{"formula": "BeS5Zn4", "sg": "I-4m2, no. 119", "case": "In substituting for Zn (site 2 of 2), 1 in 20", "xc": "PBEsol", "substitution energy [eV]": 2.15}
{"formula": "AgAu4Sr2Zn3", "sg": "C222, no. 21", "xc": "LDA", "density of states within about 0.4 eV of the Fermi level [states/eV per atom]": 0.366}